First-principles data

clean C54-TiSi₂(001) with adsorbed SiH₃(NiPr₂), coverage 0.64 per nm², intact
functional: rev-vdW-DF2
remark: the thin slab distorts; the surface is metastable, as it has a lower form; a bond of the surface opens
shortest bond length between an Si atom of the adsorbate and an Ti atom of the surface: 2.62 angstrom